Calculated properties

Compound & Space group & Functional & Result \\
\hline
orthorhombic ScSeBr & Pmmn & r²SCAN+rVV10 & density 4.23 g/cm3; E_hull (compound itself excluded from the hull) 2 meV atom⁻¹; cohesive energy per atom 4.76 eV/atom \\
orthorhombic Pd5CuBi2 & Pmma & r²SCAN & shear modulus 18 GPa; Young's modulus E 51 GPa \\